Computed values

Q: What does DFT-PBEsol give for a neutral missing Ge atom in ordered Ge1.5Si1.5N4 (P-6) (28-atom supercell)?
A: The average outward displacement of the defect's nearest neighbors is 0.025 angstrom and the largest displacement of a host atom is 0.188 angstrom.

Task: estimate the PBE+D3(BJ) result for neutral Se on the Mo site (next to 6 Se) in W2Mo2Se7Te (P3m1) (36-atom supercell).
Answer: average outward displacement of the defect's nearest neighbors 0.151 angstrom and largest displacement of a host atom 0.206 angstrom

Q: What does DFT-PBE give for a neutral missing Si atom (next to 1 Co and 5 Pt) in CoPt3Si4 (Pm) (32-atom supercell)?
A: The average outward displacement of the defect's nearest neighbors is 0.038 angstrom and the largest displacement of a host atom is 0.187 angstrom.

Task: estimate the DFT (LDA) result for a neutral missing Sn atom in Ta3SnS6 (P63/mcm) (40-atom supercell).
Answer: average outward displacement of the defect's nearest neighbors -0.141 angstrom and largest displacement of a host atom 0.198 angstrom